Computed values

formula & space group & functional & remark & ΔH_f [eV per atom] \\
\hline
orthorhombic Cu3SbS2Te2 & No. 35 & MS-PBEl & doubtful: it includes the strain energy of another functional's geometry & 0.0 \\
cubic Ca-Ni compound Ca4Ni & No. 221 & LDA & - & 0.0 \\
monoclinic thallium zirconium bromide Tl2ZrBr6 & No. 12 & PET-MAD-S 1.6 (machine-learned potential) & - & -1.5 \\
monoclinic PbMg3TeSSe2 & No. 8 & MACE-MPA-0 (machine-learned potential) & - & -1.0 \\
monoclinic Ba4P2ClBr & No. 10 & GAM & - & -1.4 \\
orthorhombic Ti-W-Co-Cu compound TiWCoCu & No. 47 & optB88-vdW & - & 0.0 \\
Sc2InBN4 & Pm & AM05 & doubtful: it includes the strain energy of another functional's geometry & -0.8 \\
RbYSeTe & R3m & rev-vdW-DF2 & - & -1.6 \\